First-principles data

crystal  case  functional  remark  result
bare β-Si3N4(0001)  surface Si atom (bonded to 3 N, and to C of the adsorbate; 0.1 Å below the adsorbate-free surface's top heavy atom) beside reacted SiMe3Cl (split into C3H8Si (on N and Si), H (on N) and Cl (on Si)), coverage 0.67 per nm²  r2SCAN ΔSCF on r2SCAN+rVV10 geometries  its lab check passed, but had no case like this; the surface is metastable, as it has a lower form; other products may be lower  Si 2p3/2 XPS binding energy referred to the vacuum level of the surface before adsorption and calibrated to a single measured peak 106.09 eV; Si 2p3/2 relative binding energy (substrate line set to zero) -0.72 eV; ΔBE_initial(Si 2p3/2) vs. substrate peak -0.71 eV; final-state contribution to the Si 2p3/2 core-level shift relative to the substrate peak -0.01 eV
bare Si(100), with buckled dimers (p(2×2))  surface Si atom (bonded to H and 3 Si; 0.5 Å below the adsorbate-free surface's top heavy atom) beside reacted B2H6 (rearranged), coverage 0.85 per nm²  HSE06 ΔSCF on r2SCAN+rVV10 geometries  its lab check passed, but had no case like this; other products may be lower  Si 2p3/2 XPS binding energy referred to the vacuum level of the surface before adsorption and calibrated to a single measured peak 104.96 eV; Si 2p3/2 relative binding energy (substrate line set to zero) 0.67 eV
bare (-111) surface of monoclinic HfO2  Si atom (bonded to 3 C and Cl) of intact adsorbed SiMe3Cl, coverage 0.76 per nm²  r2SCAN ΔSCF on r2SCAN+rVV10 geometries  its lab check passed, but had no case like this; at best metastable, as a reacted form is lower  Si 2p3/2 XPS binding energy referred to the vacuum level of the surface before adsorption and calibrated to a single measured peak 106.85 eV
bare NiSi(010), in the setting Pnma, whose b is the shortest axis  surface Si atom (bonded to 5 Ni; level with the surface's top heavy atom; one of 4 alike)  RPBE ΔSCF on r2SCAN+rVV10 geometries  its lab check passed, but had no case like this; the thin slab distorts; the surface is metastable, as it has a lower form  Fermi-referenced Si 2p3/2 XPS binding energy calibrated to a single measured peak 99.56 eV; Si 2p3/2 relative binding energy (substrate line set to zero) -0.11 eV
p(2×2) asymmetric-dimer reconstruction of clean Ge(100)  Si atom (in ClH2Si; bonded to 2 H and Cl, and to Ge of the surface) of reacted SiH2Cl2 (split into ClH2Si (on Ge) and Cl (on Ge)), coverage 0.78 per nm²  PBEsol ΔSCF on r2SCAN+rVV10 geometries  its lab check passed, but had no case like this; other products may be lower  Si 2p3/2 XPS binding energy referred to the vacuum level of the surface before adsorption and calibrated to a single measured peak 105.63 eV
a-SiO2 functionalized with OH at 4.1 groups/nm²  Si atom (in a molecule with no bond to the surface; bonded to 3 C and Cl) of intact adsorbed SiMe3Cl, coverage 0.69 per nm²  HSE06 ΔSCF on r2SCAN+rVV10 geometries  its lab check passed, but had no case like this; one small patch, and a learned potential made the glass; the surface is metastable, as it has a lower form  Si 2p3/2 XPS binding energy referred to the vacuum level of the surface before adsorption and calibrated to a single measured peak 106.81 eV; Si 2p3/2 relative binding energy (substrate line set to zero) -2.11 eV
adsorbate-free (111) surface of CoSi2 with Si/Co/Si as its top three atomic layers  surface Si atom (bonded to 3 Co and 3 Si, and to O of the adsorbate; 0.1 Å below the adsorbate-free surface's top heavy atom) beside reacted AlMe2(OiPr) (split into C4H10AlO (on Co and Si) and CH3 (on Si)), coverage 0.91 per nm²  PBEsol ΔSCF on r2SCAN+rVV10 geometries  its lab check passed, but had no case like this; other products may be lower  Fermi-referenced Si 2p3/2 XPS binding energy calibrated to a single measured peak 99.87 eV; Si 2p3/2 relative binding energy (substrate line set to zero) 0.30 eV
pristine C54 TiSi2(001)  surface Si atom (bonded to 2 Si and 2 Ti, and to O of the adsorbate; 0.1 Å below the adsorbate-free surface's top heavy atom) beside reacted O2 (split into 2 × O (on Si and Ti)), coverage 0.64 per nm²  PBEsol ΔSCF on r2SCAN+rVV10 geometries  its lab check passed, but had no case like this; the thin slab distorts; the surface is metastable, as it has a lower form; other products may be lower  Fermi-referenced Si 2p3/2 XPS binding energy calibrated to a single measured peak 99.93 eV; Si 2p3/2 relative binding energy (substrate line set to zero) 0.78 eV
a-Al2O3 functionalized with OH at 7.2 groups/nm²  Si atom (bonded to H and 3 N) of intact adsorbed SiH(NMe2)3, coverage 0.90 per nm²  HSE06 ΔSCF on r2SCAN+rVV10 geometries  its lab check passed, but had no case like this; one small patch, and a learned potential made the glass; the surface is metastable, as it has a lower form  Si 2p3/2 XPS binding energy referred to the vacuum level of the surface before adsorption and calibrated to a single measured peak 107.13 eV
clean Cu(111)  Si atom (in CH3Cl2Si; bonded to C and 2 Cl, and to Cu of the surface) of reacted SiMeCl3 (split into CH3Cl2Si (on Cu) and Cl (on Cu)), coverage 1.14 per nm²  r2SCAN ΔSCF on r2SCAN+rVV10 geometries  its lab check passed, but had no case like this; other products may be lower  Fermi-referenced Si 2p3/2 XPS binding energy calibrated to a single measured peak 100.87 eV
gaseous tris(dimethylamino)silane (SiH(NMe2)3)  Si atom (bonded to H and 3 N), isolated molecule  RPBE ΔSCF on r2SCAN+rVV10 geometries  -  binding energy E_b of the silicon 2p3/2 level with respect to the vacuum level on a scale anchored to one measured peak 106.06 eV; ΔE_B(Si 2p3/2) relative to Si bound to 4 H in SiH4(g) -1.04 eV
a-InGaZnO4 functionalized with OH at 6.9 groups/nm²  Si atom (bonded to 3 H and N, and to O of the surface) of intact adsorbed trisilylamine, coverage 0.86 per nm²  r2SCAN ΔSCF on r2SCAN+rVV10 geometries  its lab check passed, but had no case like this; one small patch, and a learned potential made the glass; the surface is metastable, as it has a lower form; at best metastable, as a reacted form is lower  Si 2p3/2 XPS binding energy referred to the vacuum level of the surface before adsorption and calibrated to a single measured peak 105.77 eV